According to PBEsol, the band of the antisymmetric Si-O stretch of O bonded to C and Si (mixed with the O-C stretch of CH3 bonded to O; 2 modes per cell) at the reacting site after the step O-H* + Si(nPr)(OMe)3 → O-Si(OMe)3* + C3H8 on hydroxylated α-cristobalite SiO2(101) (single silanols, 4.9 OH/nm²) (1.6 nm² supercell) (remark: not checked against measurements; the product may have lower forms; rough, from few k-points) has an integrated IR absorption intensity per cell, summed over both in-plane polarisations of 160 km/mol.
At the r2SCAN+rVV10 level, Bi_3/TiO2(110) (rutile, clean surface) (most stable isomer not lying flat on the surface) (remark: depends on the slab's thickness) shows a minimum Bi-Bi interatomic distance in the cluster of 2.79 angstrom, a shortest distance to a surface O atom of 2.17 angstrom, a net Bader charge of the cluster of 1.00 e, a Σm_Hirshfeld over the cluster atoms (spin only) of 0.0 Bohr magnetons and an adhesion energy from a single-point free-cluster reference at the supported geometry (positive if bound) of 1.68 eV.